Calculated properties

TASK predicts that (V_N + H) near the interface of GaN(0001) with overlying Al2O3 (1.5 Å from the Al2O3/Ga-face GaN(0001) interface (interface 1), on the GaN side) (remark: one site in one model; one charge is only metastable; the passivant doesn't stay bonded at the defect; includes a wider rearrangement of the stack; its depth differs with its charge; the same calculation in HSE06 missed its lab check) has a transition level above valence band of GaN (+3/+2) of -0.12 eV.
TASK predicts that Ga substituting for Si near the SiO2/GaN interfaces on both polar faces (N-face (000-1) GaN/a-SiO2 interface 2, site 2.0 Å into the SiO2, bonded to 1 N + 3 O) (remark: one site in one model; one charge is only metastable; involves a charge at which the stack's own anions bond to each other; the same calculation in HSE06 missed its lab check) has a transition level above valence band of GaN (+1/0) of -0.43 eV.
TASK predicts that a near-interface Si dangling bond (three N neighbours) with an extra S, Si3N4 on polar-face GaN (amorphous Si3N4 on GaN(000-1) (N face), interface no. 2, 1.0 Å from the interface into the Si3N4) (remark: one site in one model; a metastable level in HSE06; a lower structure may be missing; the passivant also bonds to other atoms; the same calculation in HSE06 missed its lab check) has a transition level above valence band of GaN (0/-1) of 1.18 eV.
r2SCAN gives a Ga vacancy near the interface of pseudomorphic Al0.5Ga0.5N on GaN(0001) (1.0 Å into the GaN from interface 1, the Ga face, (0001), of GaN against Al0.5Ga0.5N, at a site bonded to 4 N) (remark: one site in one model; one charge is only metastable; the defect moves or rebonds away from this site; a broken-symmetry spin state; the same calculation in HSE06 missed its lab check) a transition level above valence band of GaN (+2/+1) of -0.16 eV.